PET-MAD-S 1.6 (machine-learned potential) predicts that GaAl2As2Bi [I-4m2] has a lowest zone-center optical phonon frequency (negative if imaginary) of 61.43 cm-1.
MACE-MPA-0 (machine-learned potential) gives Ga3AlPSb3 [Cm] a lowest zone-center optical phonon frequency (negative if imaginary) of 51.87 cm-1.
PET-OMAD-S (machine-learned potential) gives Ag2CuSbTe4 [I-42m] a lowest zone-center optical phonon frequency (negative if imaginary) of 21.51 cm-1.
SevenNet-l3i5 (machine-learned potential) gives La3LuLi4O4 [I4mm] (on the lattice of La3LuAg4O4) a lowest zone-center optical phonon frequency (negative if imaginary) of -26.88 cm-1.